When the (001) surface plane of W2P3 in C2/m (7.6 Å film) is calculated with EV93, the WF is 4.23 eV.
We ran HSE06 hybrid DFT on the (101) surface plane of Ta5Ga3 in I4/mcm (11.3 Å film) and found that its WF is 4.29 eV.
When F on the O site (site 1 of 4) in CdZn3O4 in P2_1 (1 in 16) is calculated with MS-PBEl (remark: doubtful: it includes the strain energy of another functional's geometry), the ΔE_sub is -0.35 eV.
When TmFe2Si2 in I4/mmm is calculated with r2SCAN meta-GGA (remark: doubtful), the volume per atom is 14.7 Å³ per atom.
When Ag on the Ni site (site 2 of 2) in TiNi4Al5 in P4/mmm (1 in 16) is calculated with r2SCAN meta-GGA, the DOS near E_F (about ±0.4 eV) is 0.471 states/eV per atom.
We ran MGGAC on CuAsF5 in C2/c (remark: not the ground state) and found that its highest spin magnetic moment among all atomic sites is 0.813 Bohr magnetons.
We ran GGA-PBEsol on the (110) surface plane of Pt2NiAg in P4/mmm (5.8 Å film) and found that its WF is 5.22 eV.
We ran GGA-PBEsol on the (110) surface plane of In5Sn6 in C2/m (5.4 Å film) and found that its WF is 4.22 eV.
When the (100) surface plane of TaP in I4_1md (9.9 Å film) is calculated with HSE06 hybrid DFT (remark: doubtful), the WF is 4.95 eV.
When the (11-20) surface plane of CdAlSbSe in R3m (6.5 Å film) is calculated with HSE06 hybrid DFT, the mean nearest-neighbour (NN) spacing is 2.521 Å, the separation of the film's two opposite outermost atomic planes is 4.905 Å and the smallest interatomic separation is 2.356 Å.
When a neutral vacant La site (6-fold site) in LaPdNi3B in P6/mmm (36-atom cell) is calculated with HSE06 hybrid DFT, the DOS near E_F (about ±0.4 eV) is 0.252 states/eV per atom.
When a sheet of CeH2P2O6 in P-3m1 (1 layer) is calculated with TM, the ionization potential (IP) is 6.71 eV.
When the (311) surface plane of Ni2B in Fm-3m (8.7 Å film) is calculated with r2SCAN meta-GGA, the mean nearest-neighbour (NN) spacing is 1.986 Å, the separation of the film's two opposite outermost atomic planes is 7.585 Å and the smallest interatomic separation is 1.912 Å.
When N on the O site (3-fold site) in SrMgS2O8 in R-3 (1 in 24) is calculated with r2SCAN+D3(BJ)-ATM (remark: doubtful: it includes the strain energy of another functional's geometry), the ΔE_sub is 4.89 eV.
We ran r2SCAN meta-GGA on a neutral vacant Zr site (next to 6 N) in Zr7C2N5 in P-1 (28-atom cell) and found that its DOS near E_F (about ±0.4 eV) is 0.217 states/eV per atom.
When the (11-20) surface of CsRbO in R3m (8.2 Å film) is calculated with GGA-PBEsol, the CBM depth below vacuum is 1.37 eV.